Crystal & Case & Method & Al-O(carboxy) bond length [Å] & Al–O(hydroxo) bond length [Å] & Length of the shortest Al–OH₂ bond [Å] & Longest Al–OH2 bond length [Å] \\
\hline
aqueous species Al(C$_{3}$H$_{7}$NO$_{2}$)(OH)(H$_{2}$O)$_{4}$²⁺ & octahedral, singlet, ligand bound by 1 carboxyl O, protonated at amine N; ligand, in any protonation state: β-alaninate & B3LYP-D4/C-PCM with no outer waters & 1.864 & 1.803 & 1.943 & 1.978 \\